{"compound": "Ni2Ba", "space_group": "No. 11", "method": "r2SCAN+rVV10", "zz component of the Ba electric-field-gradient tensor in its principal axis system [×10²¹ V/m²]": -6.82, "EFG asymmetry parameter η at the Ba site": 0.80, "magnitude of C_Q(Ba) [MHz]": 38.9, "highest-frequency Ba NQR line [MHz]": 21.4}
{"compound": "ScLa2K3Se6", "space_group": "No. 12", "method": "r2SCAN+rVV10", "average electron effective mass [m0]": 0.76}